At the PBEsol level, the (11-20) surface plane of MnPdTe2 in P-3m1, No. 164 (t_film = 8.3 Å) shows a density of states within about 0.2 eV of the Fermi level of 0.491 states/eV per atom, a spin polarisation near the Fermi level of 9.77 % and a largest spin moment on one atom of 3.539 μB. At the PBEsol level, the (11-20) surface plane of La2SSe2 in P-6m2, No. 187 (t_film = 9.3 Å) shows an ionization energy of 3.76 eV.